P-substituted ZnSe (F-43m, 3.12% P occupancy on the Se site, 6.9×10²⁰ cm⁻³), periodic dopant array, charge state q = 0, cell fixed to the undoped r2SCAN lattice, local symmetry -43m; r²SCAN (remark: not checked against measurements); mean P nearest-neighbour bond length 2.305 Å; P offset from the regular lattice position 0.00 Å; mean nearest-neighbour distance at the substitution site in the pristine host 2.454 Å